According to RS-DDH, AlTlF6 in R-3, rhombohedral has a theoretical lowest direct band-gap energy E_dir of 7.649 eV.
At the r²SCAN+D3(BJ) level, Pb3Se4 in C2/m, monoclinic shows a density of states within about 0.2 eV of the Fermi energy of 0.514 states/eV per atom.
At the DFT (r2SCAN) level, Cs2GeCl5Br in I4mm shows an elastic stiffness constant C33 of 17.45 GPa, an elastic stiffness constant C44 of 8.22 GPa, a ν_VRH of 0.270, a polycrystalline longitudinal sound velocity of 2.463 km/s, a v_t (polycrystal) of 1.382 km/s and a Debye temperature derived from elastic moduli of 145.1 K.
According to DFT (r2SCAN), Zr6SiP2 in P-62m has a cell parameter a of 7.184 Å, a c-axis length of 3.838 Å, a calculated density of 6.171 g/cm^3 and a mean nearest-neighbour distance of 2.750 Å.
According to DFT (r2SCAN), Ga2Te5 in I4/m, tetragonal (+1% uniaxial strain along [100]) has an elastic strain energy of 0.293 meV atom⁻¹ and a uniaxial tensile stress (negative in compression) of 0.365 GPa.
According to PBEsol+DMFT, CoAuCl3 in Cmc2_1, orthorhombic has a largest persistent d-electron local moment in the paramagnet of 2.872 μ_B and an instantaneous d-shell moment (maximum over sites) of 2.897 μ_B.
At the DFT-PBEsol level, Cd2Pb4TeSSe4 in C2, monoclinic (+1.6% biaxial strain in the (100) plane, other dimensions held) shows a theoretical VBM–CBM gap of 0.22 eV.
According to RPA@PBEsol, AlFeNi2 in Fm-3m, cubic (remark: doubtful: it includes the strain energy of another functional's geometry) has an E_form of -0.31 eV/atom.